DFT results

r²SCAN gives a neutral missing platinum atom in Pt2Pd8Bi in No. 2 (33-site supercell) a density of electronic states g(E) within roughly 0.4 eV on either side of the Fermi level of 1.153 states/eV per atom. HSE06 predicts that a (001) film of Pd6NiAl2 (about 12 Å thick ({110} on the underlying tetragonal axes), with Mg for the outermost Al) (remark: doubtful: the cells may be in different spin or electronic states, so their differences needn't come from the stated change) has a work function Φ of 4.2 eV. r²SCAN predicts that neutral copper at an interstitial site in BaTlO6I in No. 149 (27-site supercell) has a net spin magnetic moment per cell of 1 μ_B and a largest local spin magnetic moment μ_spin of 0.640 μ_B. HSE12s gives a (11-20)-oriented LaZrSbO6 surface in No. 149 (10.8 Å thin film) an ionization energy of 8.1 eV. r²SCAN predicts that sulfur on the selenium site (site 2 of 3) in ordered CuTe0.5Se1.5 in No. 9 (sublattice concentration 1/18) has an a-axis lattice constant of 6.748 Å, a lattice parameter b of 11.53 Å, a lattice parameter c of 7.543 Å, a doped-site bond distance d_avg, averaged over the 4 nearest neighbours of 2.351 Å and a volume change per atom of -0.724 %. r2SCAN-L gives a (0 0 1)-oriented NaCrF6 surface in No. 225 (8.1 Å thin film) (remark: doubtful: it includes the strain energy of another functional's geometry) a surface energy σ of 0.1 J m⁻². PBEsol gives a neutral missing nickel atom (next to 3 Fe, 5 Ni and 4 Pt) in Fe2Pt4Ni5 in No. 12 (33-site supercell) a mean radial shift ⟨Δr⟩ of the defect's first neighbours (negative if inward) of -0.021 Å and a largest atomic shift in the host crystal of 0.104 Å. PBEsol gives lanthanum on the barium site in BaPtBi in No. 187 (sublattice concentration 1/8) a substitution energy E_sub of -0.3 eV. LDA predicts that a (11-20)-oriented Mg4RhAu2Ag surface in No. 166 (11.3 Å thin film) has a density of electronic states g(E) within roughly 0.2 eV on either side of the Fermi level of 0.371 states/eV per atom. HSE06 predicts that a (1 0 0)-oriented MgLaIrGe2 surface in No. 119 (12.5 Å thin film) has a density of electronic states g(E) within roughly 0.2 eV on either side of the Fermi level of 0.346 states/eV per atom. TM predicts that lead on the aluminum site in LaYAgAl in No. 99 (sublattice concentration 1/8) (remark: doubtful: it includes the strain energy of another functional's geometry) has a substitution energy E_sub of -0.3 eV. vdW-DF gives a neutral O interstitial in HfTa3C2 in P63/mmc (48-atom cell, from the pure elements) (remark: doubtful: it includes the strain energy of another functional's geometry) a defect formation enthalpy ΔHf of -4.5 eV. PBEsol predicts that Ti substituting for Mn in YMnB4 in Pbam (1 in 8) has a density of electronic states g(E) within roughly 0.4 eV on either side of the Fermi level of 0.285 states/eV per atom, a spin polarization near EF of 11.48 %, a net spin magnetic moment per cell of 4.838 μ_B and a largest local spin magnetic moment μ_spin of 0.983 μ_B. HSE06 gives a (1 0 0)-oriented K2CaSn2S4 surface in No. 12 (13.0 Å thin film) a computed band-gap energy of 1.7 eV. HSE06 predicts that ordered Na0.25Li0.75PoSeS in No. 21 has a density of electronic states g(E) within roughly 0.4 eV on either side of the Fermi level of 0.174 states/eV per atom. r²SCAN gives Y3NiGa3Si2 in No. 157 a density of electronic states g(E) within roughly 0.4 eV on either side of the Fermi level of 0.415 states/eV per atom. r2SCAN+D3(BJ) predicts that a neutral tungsten antisite on the tantalum site in TaNb2WSe8 in No. 25 (48-site supercell) has a density of electronic states g(E) within roughly 0.4 eV on either side of the Fermi level of 0.459 states/eV per atom. PBEsol predicts that a (10-10)-oriented PtAl4Si surface in No. 166 (3.7 Å thin film) has a surface energy σ of 1.4 J m⁻². AM05 gives carbon on the oxygen site (next to 4 La) in La2Zr2O7 (lanthanum zirconate) in No. 227 (sublattice concentration 1/28) a computed widest band gap in the vicinity of the Fermi level of 2.612 eV and a computed electronic gap between occupied and empty levels of 0.000 eV. PBEsol predicts that iridium on the cobalt site in TiCo4Pt in No. 216 (sublattice concentration 1/16) has a density of electronic states g(E) within roughly 0.4 eV on either side of the Fermi level of 1.300 states/eV per atom, a spin polarization near EF of -56.76 %, a net spin magnetic moment per cell of 21.2 μ_B and a largest local spin magnetic moment μ_spin of 1.517 μ_B. PBEsol gives a (100) film of KCuO2 (about 9 Å thick, with Cs for the outermost K) an ionization energy of 3.3 eV. MACE-MPA-0 (machine-learned potential) gives germanium on the silicon site in ScPdSi in No. 62 (sublattice concentration 1/8) a substitution energy E_sub of 0.2 eV. r²SCAN predicts that a neutral missing niobium atom (site 1 of 2) in ordered TiTa0.5Nb0.5C in No. 156 (48-site supercell) has a density of electronic states g(E) within roughly 0.4 eV on either side of the Fermi level of 0.684 states/eV per atom. r2SCAN-L predicts that Co2PdSi2 in No. 127 (remark: doubtful: it includes the strain energy of another functional's geometry) has a formation energy from the elements of -0.4 eV per atom.